Calculated properties

- an O vacancy with added N near the interface of amorphous Al2O3 on amorphous InGaZnO4, 0.7 Å into the amorphous InGaZnO4 from interface 2: DFT (r2SCAN) (remark: one site in one model; a lower structure may be missing; includes a wider rearrangement of the stack; an unsure charge correction; not checked against measurements) binding energy (positive if bound) relative to a free N atom (charge +2 before and after) 1.70 eV, binding energy (positive if bound) relative to a free N atom (Fermi level at the VBM of amorphous InGaZnO4) 2.53 eV
- missing O atom with N added, near the boundary of amorphous HfO2 on amorphous In3GaZn2O8, distance from interface 2 into the amorphous In3GaZn2O8: 0.5 Å: DFT (r2SCAN) (remark: one site in one model; the defect moves or rebonds away from this site; a lower structure may be missing; not checked against measurements) binding energy (positive if bound) relative to a free N atom (Fermi level at mid-gap of amorphous In3GaZn2O8) 1.70 eV, binding energy (positive if bound) relative to a free N atom (Fermi level at the CBM of amorphous In3GaZn2O8) 2.29 eV
- missing O atom with N added, near the boundary of amorphous SiO2 on amorphous InGaZnO4, distance from interface 2 into the amorphous InGaZnO4: 0.7 Å: DFT (r2SCAN) (remark: one site in one model; not checked against measurements) binding energy (positive if bound) relative to a free N atom (charge +1 before and after) 5.16 eV, binding energy (positive if bound) relative to a free N atom (charge 0 before and after) 5.00 eV